{"formula": "amorphous SiO2 surface with 4.1 F atoms per nm²", "case": "inhibitor layer of aniline (bound by aniline + F* → C6H6N* + HF), 1.45 nm² periodic slab model", "xc": "r²SCAN+rVV10", "remark": "this method missed its lab check on layers' densities and losses; one patch of a glass that a learned potential made; the full layer is unfavourable at 200 °C and 100 Pa; the slab has a lower form; this layer may not form", "areal density at saturation (limit: no sites left, or further molecules bound more than 0.5 eV less strongly than the first) [molecules per nm²]": 3.4}
{"formula": "amorphous Al2O3 surface bearing 7.2 OH groups per nm²", "case": "inhibitor layer of phenol (bound by phenol + OH* → C6H5O* + H2O), 1.11 nm² periodic slab model", "xc": "rev-vdW-DF2//r²SCAN+rVV10", "remark": "r2SCAN+rVV10 missed its lab check on layers' densities and losses; one patch of a glass that a learned potential made; the slab has a lower form", "areal density at saturation (limit: no sites left, or further molecules bound more than 0.7 eV less strongly than the first) [molecules per nm²]": 3.6}